monoclinic hafnium oxide (space group P21/c), silicon–nitrogen defect pair (Si_Hf–N_i), charge +2, C1 symmetry, local vibrational mode: the highest of 4 | r2SCAN (remark: its lab check passed, but had no case like this) | ν_harm(¹⁵N) − ν_harm(¹⁴N) for isotopic substitution of the defect N -28.2 cm-1 | ²⁸Si→³⁰Si isotope shift of the harmonic frequency for the defect's Si atom -1.4 cm-1
amorphous InGaZnO4 (cooled at 270 K/ps), O atom (of a hydroxyl; neighbours Ga at 2.02 Å (which has 5 O), Zn at 2.07 Å (5 O), In at 2.23 Å (5 O); H at 0.974 Å; 0.97 Å from the defect) at interstitial H (charge +1; as a hydroxyl; nearest metals Zn at 2.6 Å, Ga at 2.7 Å, In at 2.7 Å, Zn at 2.7 Å and Zn at 2.8 Å), 1 eV broadening, energy scale calibrated to ZnO's measured peak | r2SCAN with half a core hole (remark: not checked against measurements; a learned potential made the glass) | cross section at the 1st of 2 maxima in the O K-edge NEXAFS spectrum 1.52 Mb | maximum cross-section σ_max of O K-edge absorption peak 2 of 2 0.50 Mb
clean (100)-oriented TiN surface, N atom (in C6H18HfN3; bonded to 2 C and Hf, and to Ti of the surface; one of 2 alike) of the adsorbed product of the step Hf(NMe2)4 → Hf(NMe2)3* + NMe2*, coverage 0.86 per nm² | PBEsol ΔSCF on r2SCAN+rVV10 geometries (remark: not checked against measurements; the program warned about the relaxation's electronic state; the product may have lower forms; the hole is probably overscreened in this small cell) | binding-energy shift ΔEB of the N 1s level from that of N bound to 2 C and Hf in gaseous Hf[N(CH3)2]4 after addition of the adsorbate-free surface's work function φ -0.85 eV
isolated system of one neutral sodium atom and one neutral mercury atom, lowest electronic state found, relative to the separate atoms | scalar-relativistic ωB97M-V (remark: not checked against measurements) | two-body interaction energy at 0.25 Å separation 8394.6 eV | two-body interaction energy at 0.3 Å separation 5385.8 eV | two-body interaction energy at 0.35 Å separation 3632.4 eV | two-body interaction energy at 0.4 Å separation 2546.0 eV | two-body interaction energy at 0.45 Å separation 1828.3 eV | two-body interaction energy at 0.5 Å separation 1334.0 eV
scandium replacing aluminum paired with a vacancy of nitrogen at the 180-degree domain wall on (10-10) in wurtzite AlN, the zigzag inversion boundary IDB*, charge +1, defect at (0.333, 0.667, 0) and (-0.333, 0.333, 0) of the non-polar parent's cell, one defect per 93 Å² of wall, wall moving held flat | r2SCAN+rVV10 (remark: not checked against measurements) | domain-wall motion barrier without the defect, for the same wall area 3.109 eV
amorphous SiCN:H dielectric whose H atomic fraction is 39% (represented by Si36N22C28H54), reaction Si-C + HF → Si-F + H-C of one molecule with one Si-C bond, at one 1.87 Å bond picked for a low transition state, with the attacked Si bonded to 4 C, and the leaving C to 1 H and 3 Si at angles of 85°, 104° and 123° to the bond | PBE0-D3(BJ) on r2SCAN+rVV10 geometries (remark: not checked against measurements; the glass is a bond-switching model) | E(pre-reaction complex) − E(empty glass) − E(free molecule) -0.51 eV
a-InGaZnO (In:Ga:Zn = 1:1:4), In atom (neighbours O at 2.03, 2.05, 2.08 and 2.10 Å; nearest metal Zn at 3.00 Å; 5.07 Å from the defect) at an O vacancy (charge +1; the missing O was bonded to 3 Zn; nearest metals Zn at 1.9 Å, Zn at 1.9 Å, Zn at 2.5 Å, Zn at 3.0 Å and Zn at 3.0 Å) | HSE06 on r2SCAN geometries (remark: not checked against measurements; a learned potential made the glass; it may ionize in a larger cell; this method's Ga and In couplings were 30 to 70% too small in two measured radicals; the isotropic part lacks core polarization; this form is never the stable one in HSE06) | ¹¹⁵In isotropic hyperfine coupling constant 214 MHz | A_min(¹¹⁵In) (hyperfine principal value of smallest magnitude) 211 MHz | principal value of A(¹¹⁵In) with the second-largest magnitude 212 MHz | ¹¹⁵In hyperfine coupling tensor principal component (largest in magnitude) 219 MHz
a free-standing (110) film of 3 cation layers cut from rutile (P42/mnm) SnO2, bare | r2SCAN+rVV10 (remark: not checked against measurements; the k-mesh can miss a band edge) | E_vac − E_CBM(bulk) averaged over both faces 6.41 eV
Ir(C2H4)2(acac)* → Ir(C2H4)2* + acac* on Ir(111), acac: acetylacetonate | harmonic transition-state theory on RPBE//rev-vdW-DF2 (remark: it probably has a faster way to split; DFT didn't follow the whole path) | log10 of the backward rate constant in site⁻¹ s⁻¹ at 300 °C and unit coverages 2.6 | log10 of the reaction probability per incident gas molecule at 300 °C -12.5
gaseous IrF2(NH2)⁺, doublet, cation of: amidodifluoroiridium | r2SCAN-D4//ωB97X-D3(BJ) | ΔE_elec (quartet − doublet) 0.60 eV
gas-phase reaction CoCp2 → Co + [CH]1[CH][CH][CH]([CH]2[CH][CH][CH][CH]2)[CH]1 | r2SCAN+rVV10//PBE0-D3(BJ) (remark: the same calculation in ωB97M-V missed its lab check on main-group barriers; the saddle lies below the separated products; a ground state's spin is unsure; a bond opens before this saddle, over an unknown barrier; the products need a change of spin) | one-step enthalpy of activation, 298 K 268.4 kJ mol⁻¹
gaseous GaH(NH2)⁻, singlet, anion of: amidohydridogallium | ωB97X-D3(BJ) | stockholder (Hirshfeld) charge on Ga -0.34 e | charge from Hirshfeld population analysis on the lone H bound to the central Ga -0.28 e | q_Hirshfeld(NH2 ligand) -0.38 e
amorphous In-Ga-Zn oxide (In:Ga:Zn = 2:1:2), Zn atom (bonded to 3 O; to 4 O without the defect; 2.66 Å from the defect) at an O vacancy (charge +2; the missing O was bonded to 1 In and 3 Zn; nearest metals Zn at 1.8 Å, Zn at 2.7 Å, In at 3.1 Å, Zn at 3.5 Å and Ga at 3.6 Å) | HSE06 on r2SCAN geometries (remark: such values missed their lab check; a learned potential made the glass; includes a lasting rearrangement of the glass) | zinc-67 quadrupolar coupling C_Q 48.5 MHz
AlH2(CH3)_ads → AlH(CH3)_ads + H_ads on aluminum-terminated theta-phase CuAl2(001) | harmonic transition-state theory on optB88-vdW//rev-vdW-DF2 (remark: the same calculation in rev-vdW-DF2 missed its lab check on barriers) | log10(k1/s⁻¹), forward step, T = 200 °C 9.8 | log10(k1/s⁻¹), forward step, T = 300 °C 10.4 | log10(k1/s⁻¹), forward step, T = 400 °C 10.8 | log10 of the backward rate constant in site⁻¹ s⁻¹ at 300 °C and unit coverages 11.1 | log10 of the reaction probability per incident gas molecule at 300 °C 0.0
bixbyite In2O3 (space group Ia-3), Ga on In's site next to N on O's site, charge -1, on the In site with 6 O at 2.18 Å, atom: In with 1 N at 2.16 Å and 5 O at 2.16 to 2.29 Å, 2.2 Å from the defect | HSE06 ΔSCF on r2SCAN geometries (remark: such values missed their lab check, which had only other elements) | In 3d core-level shift relative to the same site in the perfect crystal -0.72 eV | In 3d binding energy minus its site-averaged value in the defect-free lattice -0.71 eV
gas-phase reaction PdMe2(PMe3)2 → PdMe2(PMe3) + PMe3 | a collision-limit estimate on CCSD(T)//PBE0-D3(BJ) (remark: not checked against measurements) | log10 of an upper bound on the high-pressure rate constant in s⁻¹ at 200 °C 4.0 | log10 of an upper bound on the high-pressure rate constant in s⁻¹ at 300 °C 6.8 | log10 of an upper bound on the high-pressure rate constant in s⁻¹ at 400 °C 8.7